Crystal; Space group; Case; Method; Remark; Valence band maximum relative to that of the perfect crystal [eV]; ΔEc relative to the perfect crystal (positive = higher in energy) [eV]
BAs; F-43m; antiphase boundary on (112), cell with two inequivalent boundaries, repeated every 30 Å; DFT-r2SCAN; not checked against measurements; 0.136; -0.444